First-principles data

We ran optB88-vdW on orthorhombic oxygen (space group No. 67) and found that its calculated band gap is 0.75 eV. We ran r²SCAN on rhombohedral Ta₃Y₂S₆ (space group No. 155) and found that its calculated band gap is 0.00 eV.